DFT results

At the HSE06 level, the (110) facet of W5Mo3 in #123 (film 4.4 angstroms in thickness) (remark: doubtful) shows a density of states N(E) averaged over approximately EF ± 0.2 eV of 0.574 states/eV per atom. According to HSE06, the (100) facet of YbFe2Ge2 in #139 (film 3.9 angstroms in thickness) has a density of states N(E) averaged over approximately EF ± 0.2 eV of 0.418 states/eV per atom and a spin polarization around the Fermi energy of 25.89 %. At the r2SCAN+rVV10 level, LaFeSi2 in #63 shows a density of states N(E) averaged over approximately EF ± 0.2 eV of 0.503 states/eV per atom. At the LDA level, tetragonal YC2 in I4/mmm shows a density of states N(E) averaged over approximately EF ± 0.2 eV of 0.259 states/eV per atom and a Fermi velocity averaged over the Fermi surface of 9.286 10⁵ m/s.